1. benzene adsorbed on bare Ru(0001), molecular adsorption, coverage 0.99 nm⁻²: rev-vdW-DF2 min. d(C–Ru), adsorbate C to surface Ru 2.15 Å